Calculated properties

Q: What does r2SCAN meta-GGA give for an O vacancy near the interface of amorphous Al2O3 on β-Ga2O3(-201) (1.4 Å into the amorphous Al2O3 from interface 1, total charge 0, reaction: the O vacancy + H2 → 2 H on its cations) (remark: one path at one site in one model; not checked against measurements)?
A: The energy of the final state with respect to the neutral site plus free H$_{2}$ is -0.65 eV.

Task: estimate the r2SCAN+rVV10 result for non-defect Hf-O bond near the interface of a-In$_{2}$O$_{3}$ covered by a-HfO$_{2}$ (2.0 Å into the amorphous HfO2 from interface 1, total charge 0, reaction: Hf-O + H2 → Hf-H + H-O) (remark: one path at one site in one model; an end point may not be fully relaxed; the path dips below its end; the products have a lower arrangement; not checked against measurements).
Answer: energy of the final state with respect to the neutral site plus free H$_{2}$ 1.30 eV

Q: What does r2SCAN meta-GGA give for non-defect Si-O bond near the interface of a-SiO$_{2}$ covered by a-HfO$_{2}$ (1.3 Å into the amorphous SiO2 from interface 1, total charge 0, reaction: Si-O + H2 → Si-H + H-O) (remark: one path at one site in one model; the products have a lower arrangement; not checked against measurements)?
A: The energy of the final state with respect to the neutral site plus free H$_{2}$ is 3.02 eV.